Task: estimate the r²SCAN+rVV10 result for RuHfCu2S5 (P1) (ISPIN = 1).
Answer: volume per atom 17.6 Å3/atom

Q: What does r²SCAN give for Fe3W (Cmcm)?
A: The formation energy from the elements is 0.15 eV/atom.

Q: What does r²SCAN give for WMn3N4 (P-43m)?
A: The shear elastic modulus is 54 GPa and the tensile modulus is 142 GPa.

Q: What does r²SCAN+rVV10 give for Hg4SiO4 (I41/a)?
A: The net magnetic moment μ is 0.00 μ_B/atom.

Q: What does r²SCAN give for the (121) Tc4W surface (I4/m)?
A: The γ_surf is 2.50 J/m².

Q: What does r²SCAN give for SnTl2ZnSr2 (Cm)?
A: The volume per atom is 28.9 Å3/atom.

Task: estimate the r²SCAN result for the (111) surface of ScCuSn (F-43m).
Answer: γ_surf 1.57 J/m²

Task: estimate the r²SCAN result for the (101) Pt8CrO32S7 surface (P-4) (ISPIN = 1) (remark: may be polar).
Answer: γ_surf 0.85 J/m²